Computed values

compound  system  theory  remark  adatom binding energy Eb, free-atom reference (positive = bound) [eV]
a single Re adatom on bare TaC(100)  unreacted with the surface  RPBE  the same calculation in r2SCAN+rVV10 missed its lab check  3.63
single Ru adatom supported on a MoTe2 monolayer sheet  unreacted with the surface  DFT (PBEsol)  the same calculation in r2SCAN+rVV10 missed its lab check; an atom lies within the surface  5.05